According to DFT-PBEsol, the (001) surface of Ti3VC3 (Cmcm) (6.5 Å film) has a γ_surf of 1.95 J m-2.

According to r²SCAN+SOC, the (010) surface of YHf5N6 (C2/m) (9.6 Å film) (remark: doubtful: it includes the strain energy of another functional's geometry) has a γ_surf of 3.16 J m-2.